DFT results

DFT (r2SCAN) predicts that monoclinic AgCdAlTe3 (Cm) has a n_b of 2.757, a n for E ∥ (θ = 65° from z, φ = 0° from x) of 2.775 and an index of refraction for c-polarized light of 2.794. DFT (r2SCAN) predicts that chalcopyrite AgGaS2 has a n (E ⊥ c) of 2.521 and an index of refraction for c-polarized light of 2.459. In experiments on it, the refractive index is 2.34 (single crystal, at 10600 nm, in the basal plane, 293 K) and the refractive index is 2.3745 (single crystal, at 1500 nm, along c, 293 K). r2SCAN and r2SCAN+rVV10 gives orthorhombic BaAu2SiSe4 (I222) a refractive index n_a (E ∥ a) of 2.772, a n_b of 2.583 and an index of refraction for c-polarized light of 2.476. DFT (r2SCAN) predicts that monoclinic TaO(PO4) (Cc) has a n_b of 1.804, a n for E ∥ (θ = 61° from z, φ = 180° from x) of 1.855 and a n for E ∥ (θ = 29° from z, φ = 0° from x) of 2.085.